Q: What does HSEsol give for InN3Sc2 [P-3m1, #164] ((10-10) biaxial strain, ε = +2%)?
A: The theoretical lowest direct band-gap energy E_dir is 2.479 eV.